Computed values

At the RPBE//rev-vdW-DF2 level, the CH3C(O)CHC(O)CHO* + O* → CH3C(O)CHC(O)CO* + OH* step on the (111) surface of Cu (remark: the barrier may be too low, as DFT didn't follow the whole path) shows a transition-state energy relative to the separately adsorbed reactants of 0.42 eV.
At the r²SCAN+rVV10 level, Hf(NEtMe)4 adsorbed on TiN(111), with a full layer of O in the places of the next N, and H on one O in three (coverage 0.62 per nm², intact) (remark: not checked against measurements; an idealized termination; at best metastable, as a reacted form is lower in r2SCAN+rVV10) shows an adsorption energy (negative if bound) of -1.15 eV.